{"formula": "BaIn2Sn8", "sg": "C2/m", "xc": "r²SCAN", "L*": 88, "CIELAB a* (+ red, − green)": -1, "b*": 0.00, "chroma (C*ab)": 1}
{"formula": "La3Pd3In2Sn", "sg": "Amm2", "xc": "r²SCAN", "L*": 77, "CIELAB a* (+ red, − green)": -2, "b*": 5, "chroma (C*ab)": 5}
{"formula": "TaNb4Al", "sg": "C2/m", "xc": "r²SCAN", "L*": 82, "CIELAB a* (+ red, − green)": 1, "b*": 6, "chroma (C*ab)": 6}
{"formula": "Rh3SnH", "sg": "Pm-3m", "xc": "r²SCAN", "L*": 84, "CIELAB a* (+ red, − green)": -3, "b*": 4, "chroma (C*ab)": 5}
{"formula": "LaPd3Ga", "sg": "Imma", "xc": "r²SCAN", "L*": 78, "CIELAB a* (+ red, − green)": 1, "b*": 3, "chroma (C*ab)": 3}
{"formula": "ZrTi2Cu", "sg": "P4/mmm", "xc": "r²SCAN", "L*": 81, "CIELAB a* (+ red, − green)": -1, "b*": 2, "chroma (C*ab)": 2}
{"formula": "La2Pd3InGa4", "sg": "P-4m2", "xc": "r²SCAN", "L*": 79, "CIELAB a* (+ red, − green)": -1, "b*": 7, "chroma (C*ab)": 7}
{"formula": "TiNi5Al2", "sg": "I4/mmm", "xc": "r²SCAN", "L*": 83, "CIELAB a* (+ red, − green)": 4, "b*": 2, "chroma (C*ab)": 5}
{"formula": "LaRuAs2", "sg": "I4/mmm", "xc": "r²SCAN", "L*": 77, "CIELAB a* (+ red, − green)": -2, "b*": 5, "chroma (C*ab)": 6}
{"formula": "LiRh", "sg": "P-6m2", "xc": "r²SCAN", "L*": 84, "CIELAB a* (+ red, − green)": 1, "b*": -3, "chroma (C*ab)": 3}
{"formula": "BaCuZn2", "sg": "R3m", "xc": "r²SCAN", "L*": 85, "CIELAB a* (+ red, − green)": -7, "b*": 26, "chroma (C*ab)": 27}
{"formula": "LaRh2GaSi", "sg": "P4/nmm", "xc": "r²SCAN", "L*": 75, "CIELAB a* (+ red, − green)": 2, "b*": -2, "chroma (C*ab)": 3}
{"formula": "MgPt2Zn", "sg": "I4/mmm", "xc": "r²SCAN", "L*": 81, "CIELAB a* (+ red, − green)": 0.00, "b*": 4, "chroma (C*ab)": 4}
{"formula": "Y2Ni5B4", "sg": "C2/m", "xc": "r²SCAN", "L*": 74, "CIELAB a* (+ red, − green)": 5, "b*": 3, "chroma (C*ab)": 6}
{"formula": "ZrTaFeRu", "sg": "P4mm", "xc": "r²SCAN", "L*": 78, "CIELAB a* (+ red, − green)": 0.00, "b*": 2, "chroma (C*ab)": 2}
{"formula": "MgNi3Si2", "sg": "P63/mmc", "xc": "r²SCAN", "L*": 77, "CIELAB a* (+ red, − green)": 1, "b*": 3, "chroma (C*ab)": 3}
{"formula": "TiCo2Cu", "sg": "Fm-3m", "xc": "r²SCAN", "L*": 77, "CIELAB a* (+ red, − green)": -1, "b*": -2, "chroma (C*ab)": 2}
{"formula": "Nb2RhAu", "sg": "P4/mmm", "xc": "r²SCAN", "L*": 83, "CIELAB a* (+ red, − green)": -1, "b*": 8, "chroma (C*ab)": 8}
{"formula": "LaY5Se6", "sg": "C2/m", "xc": "r²SCAN", "L*": 77, "CIELAB a* (+ red, − green)": 1, "b*": 43, "chroma (C*ab)": 43}
{"formula": "CaZrSb", "sg": "I4/mmm", "xc": "r2SCAN+rVV10", "L*": 65, "CIELAB a* (+ red, − green)": 1, "b*": -2, "chroma (C*ab)": 2}
{"formula": "IrZn8", "sg": "I4/mmm", "xc": "r²SCAN", "L*": 85, "CIELAB a* (+ red, − green)": 4, "b*": 7, "chroma (C*ab)": 8}
{"formula": "ScPdZn3", "sg": "Pm-3m", "xc": "r²SCAN", "L*": 78, "CIELAB a* (+ red, − green)": 5, "b*": 15, "chroma (C*ab)": 15}
{"formula": "HfTiN", "sg": "P3m1", "xc": "r²SCAN", "L*": 74, "CIELAB a* (+ red, − green)": 0.00, "b*": 3, "chroma (C*ab)": 3}
{"formula": "Ta3Nb", "sg": "P4/mmm", "xc": "r²SCAN", "L*": 70, "CIELAB a* (+ red, − green)": 8, "b*": -4, "chroma (C*ab)": 9}
{"formula": "Y6Ge2BiSe3", "sg": "C2/m", "xc": "r2SCAN+rVV10", "L*": 65, "CIELAB a* (+ red, − green)": 2, "b*": 0.00, "chroma (C*ab)": 2}
{"formula": "SrSn2Bi2", "sg": "P21/m", "xc": "r2SCAN+rVV10", "L*": 84, "CIELAB a* (+ red, − green)": 2, "b*": -1, "chroma (C*ab)": 2}
{"formula": "Cu3Zn3Ga", "sg": "Cmmm", "xc": "r²SCAN", "L*": 85, "CIELAB a* (+ red, − green)": 3, "b*": 11, "chroma (C*ab)": 11}
{"formula": "Pt6Cu5Al", "sg": "Cmmm", "xc": "r²SCAN", "L*": 80, "CIELAB a* (+ red, − green)": 2, "b*": 2, "chroma (C*ab)": 3}
{"formula": "SrAg4Au", "sg": "F-43m", "xc": "r²SCAN", "L*": 84, "CIELAB a* (+ red, − green)": 1, "b*": 6, "chroma (C*ab)": 6}
{"formula": "Nb3Rh3Pd2", "sg": "Immm", "xc": "r²SCAN", "L*": 83, "CIELAB a* (+ red, − green)": 2, "b*": 0.00, "chroma (C*ab)": 2}
{"formula": "Ca2Rh5AgSi2", "sg": "P4/mbm", "xc": "r²SCAN", "L*": 80, "CIELAB a* (+ red, − green)": -1, "b*": 10, "chroma (C*ab)": 10}
{"formula": "Th3Ni2B2C3", "sg": "I4/mmm", "xc": "r²SCAN", "L*": 72, "CIELAB a* (+ red, − green)": -2, "b*": 0.00, "chroma (C*ab)": 2}